Simulation summary

compound; space group; case; method; remark; result
MgZn2SSe2; Cm; As substituting for Se (site 3 of 4), 1 in 8; AK13; doubtful: the moment doesn't fit the electron count, so bands are partly filled on this k-mesh; "theoretical widest gap near the Fermi level 2.713 eV; theoretical gap between filled and empty levels 0.000 eV"
La2CoAg; P2_1/m; -; r2SCAN; -; shortest distance between two atoms 2.523 Å